formula  symmetry  system  measured  functional  remark  result
ordered Hg0.5Zn0.5Te  P3m1, #156  -  -  PBEsol  -  heat of formation -0.24 eV/atom
MoSi2-type Au2Al  I4/mmm, #139  (001) plane strained biaxially by +0.5%  -  HSE06  without LO-TO splitting  ω_max(Γ) 187 cm^-1
N6 Zn1  C2, #5  -  -  HISS+SOC  -  average volume per atom 14.7 Å³ per atom
Ru2 V1 Zn1  P4/mmm, #123  uniaxial strain ∥ [110]: -1.5%, transverse dimensions constant  -  HSE06  -  density of electronic states g(E) within roughly 0.2 eV on either side of the Fermi level 0.457 states/eV per atom; average Fermi velocity 4.803 10⁵ m/s; total energy per atom referenced to zero strain 4.089 meV atom⁻¹; longitudinal stress in uniaxial tension (+) or compression (−) -6.800 GPa
B2 Ir3 La1  P6/mmm, #191  -  band gap 0 eV (CaCu5 type (hP6), a metal, no gap)  HSE06  doubtful: it relaxed to a cell whose proportions differ from the given one's by over 8%  calculated band gap E_g 0.00 eV
F6 Sn1 Sr1  P312, #149  +5.4% shear deformation between [11-20] and [1-100]  -  r²SCAN  -  static relative permittivity 6.1
Be5 Sc1  P6/mmm, #191  -  -  r²SCAN  -  resistivity ρ at 300 K 9.7 μΩ·cm
Co1 Cu10 Pt1  C2/m, #12  under an applied pressure of 3 GPa  -  PBEsol+DMFT  -  calculated band gap E_g 0.00 eV
Mn1 O6 Pt3  Cmmm, #65  -  -  r²SCAN  not the ground state  magnetic moment 0.50 μ_B/atom
Ba3Lu2O6  I4/mmm  -  -  PBEsol  -  electron effective mass m* 1.14 m₀
CdZnIn4O8  F-43m  -  -  r²SCAN  -  average volume per atom 13.3 Å³ per atom
SrPt2ZnIn  I-4m2  -  -  PET-OMAD-S (machine-learned potential)  -  VRH shear modulus G 24.86 GPa; Hill Young's modulus E_H 68.52 GPa; elastic modulus C11 113.6 GPa; elastic modulus C12 68.42 GPa; elastic modulus C13 87.45 GPa; elastic modulus C33 153.8 GPa